Simulation summary

Within DFT (r2SCAN), hexagonal Li2BeSi (P6_3/mmc) is found to have a lowest principal resistivity ρ_min at room temperature (phonon scattering only) of 19.72 μΩ·cm.
monoclinic AgPbMgF5 (C2/c) was studied in DFT (r2SCAN), where its calculated minimum direct band gap equals 2.41 eV.